Calculated properties

| compound | symmetry | functional | result | expt. |
|---|---|---|---|---|
| BeWN2 | P6_3mc, No. 186 | r2SCAN meta-GGA | heat of formation -0.91 eV/atom | - |
| AlB2-type thorium disilicide | - | isotropic Eliashberg theory in PBEsol | T_c (isotropic Migdal–Eliashberg) 0.2 K | superconducting temperature 2.41 K (β, C32) |
| MoZn7 | Fm-3m, No. 225 | r2SCAN meta-GGA | crystal density 8.05 g/cc; formation energy ΔE_cp relative to the most competing phases 23 meV per atom; crystal binding energy relative to isolated atoms 2.01 eV/atom; DOS at the Fermi level 0.27 per eV per atom | - |
| YbNbN2 | R-3m, No. 166 | r2SCAN meta-GGA | crystal density 10.30 g/cc; formation energy ΔE_cp relative to the most competing phases 8 meV per atom; crystal binding energy relative to isolated atoms 6.07 eV/atom; DOS at the Fermi level 0.53 per eV per atom | - |